With MACE-MPA-0 (machine-learned potential), we obtain for Pb4Hf3O10 in I4/mmm an average volume per atom of 15 A^3/atom.
Calculations on Ni3GeS4 in Pmm2, orthorhombic with r²SCAN+rVV10 yield an average volume per atom of 16 A^3/atom.
With rVV10, we obtain for C8H6I4 in P-1, triclinic an average volume per atom of 17 A^3/atom.
With BEEF-vdW, we obtain for LaPt2Ga in P6_3/mmc, hexagonal an average volume per atom of 21 A^3/atom.